DFT results

r²SCAN gives orthorhombic CaPd₃Sn [Cmcm] a lightness (L*) of 80, a CIELAB a* of 2, a CIELAB yellow-blue coordinate b* of 8 and a CIELAB chroma C* of 8.
r²SCAN gives tetragonal Pt₁₂Y₃Zn [P4/mmm] an average net Bader charge per Y atom of 1.80 e, an average net Bader charge per Pt atom of -0.51 e and an average net Bader charge per Zn atom of 0.78 e.
r²SCAN gives tetragonal BeCu₂S₄Si [I-42m] an average net Bader charge per Cu atom of 0.53 e, an average net Bader charge per Be atom of 1.67 e, an average net Bader charge per Si atom of 2.62 e and an average net Bader charge per S atom of -1.34 e.
r²SCAN gives monoclinic AgIn₃Zn [P2₁/m] a σ_abs/V for a small spherical nanoparticle in water at λ = 400–700 nm of 6.1 μm²/μm³ and a σ_abs/V for a small spherical nanoparticle in water at λ = 700–1350 nm of 1.6 μm²/μm³.
r2SCAN+rVV10 predicts that CaC2S2O6F6 [R-3] has a 2p orbital population per F atom (occupied states) of 5.3 and a F 2p-band center vs. VBM (occupied states) of -4.71 eV.
r²SCAN predicts that CoNiSi [Pnma] has an average net Bader charge per Co atom of -0.07 e, an average net Bader charge per Ni atom of -0.41 e and an average net Bader charge per Si atom of 0.48 e.
r2SCAN+rVV10 shifted to the HSE06 gap predicts that monoclinic AcK₃La₂Se₆ [C2/m] has a direct-transition absorption onset at α = 1 × 10⁴ cm⁻¹ of 3.41 eV, a computed absorption edge offset above Eg of 0.33 eV, a direct-transition absorption onset at α = 10 × 10⁴ cm⁻¹ of 3.53 eV, an optical absorption coefficient for vertical transitions at a wavelength of 589 nm of 0.00 per μm and an ideal solar cell efficiency for a 0.5 μm thick absorber with direct absorption only of 1.5 %.
r²SCAN gives tetragonal Ba₂NiPt₄Sn₃ [P-4m2] a normalized volume derivative of the magnetic moment, (V/M)(dM/dV) of 1.45 and a modulus of hydrostatic compression of 89.8 GPa.